At the LDA on r²SCAN geometries level, glide on (101̄0) with slip vector 1/3[1̄21̄0] in Zr (space group P6₃/mmc, No. 194) (remark: not checked against measurements) shows an unstable stacking-fault energy, relaxed only along the normal of 163 mJ/m².